First-principles data

Formula	Symmetry	System	Method	Remark	Result
conversion of adsorbed CH<sub>2</sub>CH(CH)O and adsorbed oxygen into adsorbed CH<sub>2</sub>CH(C)O and adsorbed OH on Mo(321)	-	-	optB88-vdW//rev-vdW-DF2	the same calculation in rev-vdW-DF2 missed its lab check	activation barrier from the separately adsorbed reactants 1.52 eV
the gas-phase dissociative electron attachment e⁻ + TeF5 → TeF4⁻ + F	-	-	PBE0-D3(BJ)//ωB97X-D3(BJ)	not checked against measurements	thermochemical threshold energy at 0 K -0.44 eV
clean TiN(100) versus amorphous SiO<sub>2</sub> with a surface OH density of 4.1 per nm²	-	initial uptake of tricarbonyl(trimethylenemethane)ruthenium after the inhibitor butylamine (100 Pa; a full layer wherever it stays), precursor at 10 Pa	transition-state theory on rev-vdW-DF2//r²SCAN+rVV10 (no better than guessing on published processes)	this method missed its lab check on sticking probabilities; first steps on ideal surfaces, not a film's selectivity; one patch of a glass that a learned potential made; the reference surface relaxed to a lower form; the slab has a lower form; this approach missed its lab check on selectivity; uptake on TiN(100) may be too low	log10 of the uptake rate on TiN(100) over that on SiO2 (150 °C) -43.2
C dangling bond (backed by three Si, a C adatom on the hollow site) near the interface of SiO2 on the polar faces of 4H-SiC (model 3)	-	0.4 Å into the amorphous SiO2 from interface 1, the Si face, (0001), of 4H-SiC against SiO2	TASK	one site in one model; one charge is only metastable; the same calculation in HSE06 missed its lab check	transition level above valence band of 4H-SiC (+1/0) -0.20 eV
CCHCHCO adsorbed on O-precovered Rh(111) with 6.0 O atoms per nm²	-	1.01 nm² cell	rev-vdW-DF2	the layer rearranges into a higher form than its reference, and a lower one may exist	net Bader charge on the adsorbate -0.38 e; work function change on adsorption -0.82 eV; highest harmonic wavenumber of the adsorbate 3101 cm-1
F at the Mo(110)/TaN(0001) coincidence interface with N-terminated WC-type TaN	-	one solute atom per 1.05 nm², matched at 15:14 surface cells, rotated by 0.4°, TaN strained by 1.4% and -0.7%	DFT-PBEsol	the same calculation in r2SCAN missed its lab check; an idealized interface, with no sites tried inside the TaN; the fracture surfaces are metastable	Rice-Wang change in the work of separation per solute atom (negative if embrittling) (solute on the TaN fracture surface) -4.75 eV
one V atom on free-standing pristine monolayer 1T-SnS2	-	where it lands	r²SCAN+rVV10	this method missed its lab check	distance from the sheet's mid-plane 2.27 Å
low-density amorphous InGaZnO<sub>4</sub> (5.53 g/cm³)	-	O atom (bonded to 2 In, 1 Ga and 1 Zn; 2.66 Å from the defect) at interstitial H (charge -1; as H on metal; nearest metals Ga at 1.6 Å, In at 2.5 Å, In at 2.5 Å, Zn at 2.6 Å and Ga at 2.6 Å)	LAK on r²SCAN geometries	such values missed their lab check; a learned potential made the glass; usually not the lowest form at this charge	quadrupole coupling C_Q of ¹⁷O -1.67 MHz
a free-standing (011) film of 8 cation layers cut from polar orthorhombic (Pca21) HfO2	-	polar axis c, with 3 × (O added as a peroxide) on each face per 37 Å² cell	r²SCAN+rVV10	not checked against measurements; includes the effect of the field from its faces' net charge	excess stress per face along the cell's 5.22 Å edge (positive if tensile) -2.49 N/m; excess stress per face perpendicular to the cell's 5.22 Å edge (positive if tensile) -0.09 N/m; magnitude of the shear excess stress per face along the cell's 5.22 Å edge 0.71 N/m
gas-phase negative ion formation via e⁻ + SiH<sub>2</sub>(NCO) → SiH(NCO) + H⁻	-	-	PBE0-D3(BJ)//ωB97X-D3(BJ)	not checked against measurements	thermochemical threshold energy at 0 K 2.02 eV
the gas-phase dissociative ionization e⁻ + tBuNHNH2 → (CH3)2CNHNH2 + CH3⁺ + 2 e⁻	-	parent molecule: tert-butylhydrazine	r²SCAN-D4//ωB97X-D3(BJ)	-	thermochemical threshold energy at 0 K 13.16 eV
gas-phase ion-pair formation e⁻ + Al(Me-amd) → Al⁺ + Me-amd⁻ + e⁻	-	Me-amd: N,N'-dimethylacetamidinato	CCSD(T)//ωB97X-D3(BJ)	not checked against measurements	thermochemical threshold energy at 0 K 8.63 eV
reaction Rh(CH3CH(CH2)CH3)Cl2* → RhCl2* + CH3CH(CH2)CH3* on RhAl(110)	-	-	non-spin-polarized r²SCAN+rVV10//rev-vdW-DF2 in VASP	the same calculation in rev-vdW-DF2 missed its lab check; these minima needn't be the lowest	forward barrier from the local minimum just before the transition state 0.800 eV; reverse barrier from the local minimum just after the transition state 1.040 eV
dissociation of adsorbed Si<sub>2</sub>H<sub>6</sub> into 2 adsorbed SiH<sub>3</sub> on the Ni/Si-terminated NiSi(111) surface	-	-	harmonic transition-state theory on rev-vdW-DF2	this method missed its lab check on barriers	log10 of the forward rate constant in s⁻¹ (200 °C) 7.5; log10 of the forward rate constant in s⁻¹ (300 °C) 8.4; log10 of the forward rate constant in s⁻¹ (400 °C) 9.1; log10 of the backward rate constant in s⁻¹ (300 °C, per site at unit coverages) -4.9; log10 of the reaction probability per collision from the gas (300 °C) -4.5
SiCl<sub>3</sub>F on the Ru/Si-terminated CsCl-type RuSi(110) surface	-	-	rev-vdW-DF2	-	F-Si bond length within the adsorbate 1.59 Å; longest Si-Cl bond length within the adsorbate 2.04 Å
hafnium zirconate	No. 2	indium-for-hafnium substitution (InHf), an ordered alloy	DFT-HSE06	not checked against measurements	highest stable charge 2 e; lowest stable charge -1 e